First-principles data

compound & system & functional & remark & ΔE of ligand uptake [eV] \\
\hline
amorphous-phase ZrF4 & reaction ZrBr2* + F* + HBr(g) → ZrBr3* + HF(g) at a top Zr atom (originally bonded to 6 F), 1.39 nm² supercell & RPBE//r2SCAN+rVV10 & not checked against measurements; a state may be metastable; one site of one small amorphous model & 0.94 \\
β-ZrF4(100) bearing one additional ZrF4 unit & reaction ZrH2* + F* + SiH4(g) → ZrH3* + SiH3F(g) at the added Zr atom (originally bonded to 6 F), 1.54 nm² supercell & RPBE//r2SCAN+rVV10 & not checked against measurements & 0.68 \\
GaF3(01-12) at its fivefold site & reaction Ga(CF3COO)* + F* + CF3COOH(g) → Ga(CF3COO)2* + HF(g) at a top Ga atom (originally bonded to 5 F), 2.01 nm² supercell & r2SCAN+rVV10 & not checked against measurements; a state may be metastable & -0.20 \\